{"formula": "TiNbRu2", "sg": "P4/mmm, No. 123", "case": "(110) face, 8.6-Å-thick slab", "xc": "DFT-PBE", "work function [eV]": 4.11}
{"formula": "Ba2PdO3", "case": "(100) slab, around 10 angstroms thick, outermost barium swapped out for calcium", "xc": "DFT-PBE", "work function [eV]": 3.34}
{"formula": "AgIn", "sg": "P-6m2", "case": "(11-20) surface, 6.3 Å film", "xc": "DFT-PBEsol", "work function [eV]": 4.01}
{"formula": "rutile VO2", "sg": "P42/mnm", "case": "(100) surface, 11.5 Å film", "xc": "PBEsol+U", "work function [eV]": 5.99, "expt.": "VO2 (P21/c): work function = 4.81 eV"}